According to HSE06, a defect pair of a strontium dopant on a zirconium site and a carbon dopant on an oxygen site in monoclinic zirconium oxide (charge +1, spin 1/2, on the O site with 3 Zr at a mean 2.09 Å, about C1 symmetry, nucleus: Zr with 6 O at 2.00 to 2.30 Å and 1 C at 2.43 Å, 2.43 Å from the atom with the most spin) (remark: this charge is never the stable one) has an e²qQ/h (⁹¹Zr) of -51.2 MHz, an asymmetry of the EFG tensor of 0.77, an atomic spin population (Voronoi partitioning) of 0.067 electrons, a spin-up minus spin-down s occupation in the atom's PAW sphere of 0.009 electrons, a spin-up minus spin-down p occupation in the atom's PAW sphere of 0.003 electrons and an integrated d spin density inside the atomic PAW sphere of 0.041 electrons.